First-principles data

[r²SCAN+U] Ba8Mg3RuW4O24 (space group Pm-3m): formation energy = -2.88 eV per atom
[r2SCAN meta-GGA] ZrRu2 (space group P63/mmc): magnetic moment per atom = 0.00 μ_B/atom
[Boltzmann equation in the hybrid HSE06] AlVO4 (space group Cmcm), temperature: 300: direction-averaged lattice thermal conductivity κ_lat at room temperature from the HSE06 phonon BTE = 20.67 W/mK, smallest eigenvalue of the HSE06 κl tensor at room temperature = 17.2 W/mK, ratio of largest to smallest principal lattice thermal conductivity at room temperature from the phonon Boltzmann equation at the HSE06 level = 1.43, mean frequency-normalised phonon linewidth at room temperature from HSE06 Boltzmann transport = 0.98 %, wave-like tunneling fraction of κL at room temperature from the Boltzmann transport equation with HSE06 = 1.91 %
[HSE06+D3] AlSiS3 (space group Cmc21, No. 36): formation energy = -0.94 eV per atom
[a thermal average over PBEsol's bands (fitted to HSE06's)] alpha-V2O5 (space group Pmmn, No. 59), carriers: holes: HSE06 hole conductivity mass m*_cond = 2.546 m_e
[r2SCAN meta-GGA] Ba5Hg2C (space group I4/mmm, No. 139) (remark: the magnetic order is undecided): largest local moment = 0.90 μB, Js = 0.00 T, modulus of the electron spin polarization P(EF) = 0.00 %, FM stabilisation energy against the most favourable competing order = -3 meV per magnetic atom
[r2SCAN meta-GGA] ZrTiC2 (space group R-3m): ρph(300 K) along the best-conducting direction (r2SCAN) = 15.01 uOhm cm, ρ_max/ρ_min over crystal directions in r2SCAN = 1.14, ρph(77 K) from Ziman's formula with r2SCAN = 0.77 uOhm cm, temperature coefficient of the phonon-limited resistivity at room temperature = 0.515 % per K, Drude mean free time of electrons at room temperature from the r2SCAN functional = 23.5 fs, unscreened plasma frequency ωp from the r²SCAN functional = 3.57 eV
[r2SCAN meta-GGA] Be2Si6H11 (space group P-1, No. 2): formation energy = 0.01 eV per atom
[r2SCAN meta-GGA] MgTiN2 (space group I-42d, No. 122): K0 = 151 GPa
[HSE06 hybrid DFT] GdNbO3 (space group Pca21, No. 29): calculated smallest direct gap = 2.23 eV, calculated energy gap including spin-orbit interaction = 2.21 eV
[Boltzmann equation in r²SCAN] AgZn2GaSe4 (space group I-42m, No. 121): coherence fraction κC/(κP + κC) at room temperature from r2SCAN BTE calculations = 3.87 %, κph anisotropy (most conductive over least conductive direction) at room temperature in r2SCAN = 1.1, minimum over directions of the r2SCAN lattice thermal conductivity (LTC) at room temperature = 3.01 W/mK, mean phonon Γ/ω (r2SCAN, 300 K) = 2.1 %, r2SCAN BTE lattice thermal conductivity at room temperature, averaged over x, y and z = 3.14 W/mK
[r2SCAN meta-GGA] tetragonal GeP: theoretical density = 4.81 g cm⁻³, E_hull (compound itself excluded from the hull) = 102 meV/atom, cohesive energy = 3.55 eV per atom, N(EF) = 0.20 per eV per atom [measured: density = 4.9 g/cm³ (tetragonal high-pressure phase (distorted NaCl), quenched, X-ray density)]